First-principles data

1. HfTiSi2O8 (Pmmm), -1.5% biaxial strain in the (010) plane: GLLB-SC hole mass (harmonic mean over directions) 2.333 m_e